First-principles data

With rev-vdW-DF2, we obtain for SiH2OC(CH3)(CHC(CH3)(O)) on the (321) surface of molybdenum a net Bader charge of the adsorbate of -1.88 e, a work function change upon adsorption at one adsorbate per 1.11 nm² of -0.18 eV and a highest harmonic vibrational frequency of the adsorbate of 3026 cm^-1. With r²SCAN+rVV10, we obtain for BuSH adsorbed on α-quartz SiO2(0001) with 9.7 geminal silanols per nm² (not dissociated, surface concentration 0.70E14 cm-2) a net Bader charge of the adsorbate of 0.07 e and a vacuum-level change caused by the adsorbate of -0.22 eV. Calculations on adsorbed SiOH on Ru(10-15) with rev-vdW-DF2 yield a net Bader charge of the adsorbate of 0.31 e, a work function change upon adsorption at one adsorbate per 1.35 nm² of 0.11 eV and a highest harmonic vibrational frequency of the adsorbate of 3648 cm^-1. With rev-vdW-DF2, we obtain for H2O2 adsorbed on Rh(111) precovered with 6.0 CH3C per nm² (1.01 nm² cell) a net Bader charge of the adsorbate of -0.09 e, a work function change upon adsorption, ΔΦ of 0.24 eV and a highest harmonic vibrational frequency of the adsorbate of 3294 cm^-1. With rev-vdW-DF2, we obtain for adsorbed NH2 on Ir(111) a net Bader charge of the adsorbate of -0.20 e, a work function change upon adsorption at one adsorbate per 1.03 nm² of -0.59 eV and a highest harmonic vibrational frequency of the adsorbate of 3424 cm^-1.